DFT results

Crystal  Symmetry  System  Functional  Remark  Result
FeTiO3  P-1  (001) surface, on: cation  r2SCAN+U  -  ΔE_ads(H2O) at a metal/metalloid cation site -0.77 eV; ΔE_ads(NH3) at a metal/metalloid cation site -0.96 eV; cation-site adsorption energy of H2O relative to that of NH3 0.19 eV
Ba3Hf2O7  I4/mmm  (001) surface  r2SCAN meta-GGA  with the H2O split  ΔE_ads(H2O) at a metal/metalloid cation site -1.36 eV; cation-site adsorption energy of H2O relative to that of NH3 -0.76 eV
MgMn2(PO4)2  P-1  (001) surface  r2SCAN+U  -  ΔE_ads(H2O) at a metal/metalloid cation site -0.90 eV; ΔE_ads(NH3) at a metal/metalloid cation site -1.03 eV; cation-site adsorption energy of H2O relative to that of NH3 0.13 eV
InV3O9(101) surface  C2/c, monoclinic  -  r2SCAN+U  -  ΔE_ads(H2O) at a metal/metalloid cation site -1.13 eV
MgFeTi4O10(010) surface  Amm2, orthorhombic  -  r2SCAN+U  -  ΔE_ads(H2O) at a metal/metalloid cation site -1.02 eV; ΔE_ads(CO) at a metal/metalloid cation site -0.39 eV; cation-site adsorption energy of CO relative to that of H2O 0.63 eV
SrAs2O6(10-11) surface  P-31m, trigonal  -  r2SCAN meta-GGA  -  ΔE_ads(H2O) at a metal/metalloid cation site -0.98 eV; ΔE_ads(CO) at a metal/metalloid cation site -0.31 eV; cation-site adsorption energy of CO relative to that of H2O 0.67 eV
Sr3V5O12  Ia-3d  (110) surface  r2SCAN+U  with the H2O split  ΔE_ads(H2O) at a metal/metalloid cation site -2.53 eV
TiV2O4  Fd-3m  (130) surface, on: cation  r2SCAN+U  with the H2O split  ΔE_ads(H2O) at a metal/metalloid cation site -2.77 eV; cation-site adsorption energy of H2O relative to that of NH3 -1.33 eV
Mg3VO4(121) surface  P2/c, monoclinic  -  r2SCAN+U  -  ΔE_ads(H2O) at a metal/metalloid cation site -0.70 eV; ΔE_ads(NH3) at a metal/metalloid cation site -0.81 eV; cation-site adsorption energy of H2O relative to that of NH3 0.12 eV
La2MoO5(201) surface  P4/m, tetragonal  -  r2SCAN+U  with the H2O split  ΔE_ads(H2O) at a metal/metalloid cation site -1.42 eV; cation-site adsorption energy of H2O relative to that of NH3 -0.11 eV
hexagonal strontium nickelate(10-10) surface  P6_3/mmc, hexagonal  -  r2SCAN+U  -  ΔE_ads(H2O) at a metal/metalloid cation site -0.94 eV; ΔE_ads(NH3) at a metal/metalloid cation site -0.71 eV; cation-site adsorption energy of H2O relative to that of NH3 -0.23 eV
Ba3Mn2O8 (barium manganate(V))  R-3m, rhombohedral  (0001) surface  r2SCAN meta-GGA  -  ΔE_ads(H2O) at a metal/metalloid cation site -0.86 eV; ΔE_ads(NH3) at a metal/metalloid cation site -0.57 eV; cation-site adsorption energy of H2O relative to that of NH3 -0.30 eV